DFT results

At the r²SCAN+rVV10 level, Cs3BaMg2Bi3 (space group Pmmn) shows a theoretical band gap of 0.94 eV.
According to r2SCAN meta-GGA, KAgC2 (space group P4/mmm) has a density of 2.96 g/cm³, an energy above competing phases of 345 meV/atom and a cohesive energy of 4.42 eV/atom.
At the r2SCAN meta-GGA level, CsIr2SnSb (space group I4mm) shows a density of 8.79 g/cm³, an energy above competing phases of 50 meV/atom, a cohesive energy of 4.45 eV/atom and a states at Fermi level of 0.23 per eV per atom.
According to r²SCANh, SrY2TiO6 (space group P2_1) has a volume of 12.9 Å³ per atom.
At the r2SCAN meta-GGA level, EuCuSn2 (space group Cmcm) shows a density of 7.70 g/cm³, an energy above competing phases of -12 meV/atom, a cohesive energy of 3.64 eV/atom and a states at Fermi level of 0.46 per eV per atom.
At the r²SCAN+U level, CdMnCrO4 (space group C2/c) shows a largest atomic moment of 3.35 μB, a magnetisation of 0.00 T and a lead of parallel spins over the best other order of -19 meV per magnetic atom.
According to r2SCAN meta-GGA, TlCuZrS3 (space group Cmcm) (no spin) has an energy of formation of -1.18 eV per atom.
According to r²SCANh, CuAlPN3 (space group C222_1) has a theoretical band gap of 2.79 eV.